Calculated properties

With DFT-HSE06, we obtain for V_O near the SiO2/Al0.25Ga0.75N interface on the polar faces of Al0.25Ga0.75N (depth 2.7 Å in a-SiO2 from interface 2 with the N face (000-1) of Al0.25Ga0.75N, site with 2 Si neighbours) (remark: one site in one model; this method missed its lab check) an isotropic Si-29 hyperfine coupling of the atom with the most spin (charge state +1) of -1164.4 MHz. Calculations on a Si vacancy near the interface of HfO2/SiO2 on Si0.75Ge0.25(001) pseudomorphically strained to Si (site 3.1 Å inside Si0.75Ge0.25 from interface 4, where the lower (001) face of Si0.75Ge0.25 meets SiO2, with 2 Ge and 2 Si nearest neighbours) with DFT-HSE06 (remark: one site in one model; this method missed its lab check) yield an isotropic Si-29 hyperfine coupling of the atom with the most spin (charge state +1) of -243.3 MHz. With DFT-HSE06, we obtain for substitutional Si on the C site near the Al2O3/4H-SiC(0001) interface (C face ((000-1)) of 4H-SiC in contact with Al2O3, interface 2, 0.5 Å in on the 4H-SiC side, 1 O + 3 Si neighbours bonded) (remark: one site in one model; this method missed its lab check) an isotropic Si-29 hyperfine coupling of the atom with the most spin (charge state +2) of 6.7 MHz. With DFT-HSE06, we obtain for N_Si–H complex near the SiO2/Si(001) interface (model 3) (0.8 Å into the a-SiO2 from interface 1) (remark: one site in one model; the passivant doesn't stay bonded at the defect; its depth differs with its charge; this method missed its lab check) an isotropic Si-29 hyperfine coupling of the atom with the most spin (charge state +1) of -267.2 MHz.